DFT results

With r2SCAN meta-GGA, we obtain for Pd₂ZrGa (space group Fm-3m, no. 225) an unscreened Drude ħω_p of 4.38 eV, a ħω of the lowest plasmon of 13.79 eV, a solar absorptance at zero transmittance of 46 %, a visible light transmittance of a 10 nm film of 37 % and a mean interband ε″ (800–2500 nm) of 32.

With r2SCAN meta-GGA, we obtain for Y4IrGe8 (space group Pmm2) an unscreened Drude ħω_p of 3.73 eV, a lowest bare plasma energy over all polarisations of 1.60 eV, a ħω of the lowest plasmon of 15.81 eV, a solar absorptance at zero transmittance of 43 %, a visible light transmittance of a 10 nm film of 31 % and a spectral width of the hyperbolic regime of 0.00 eV.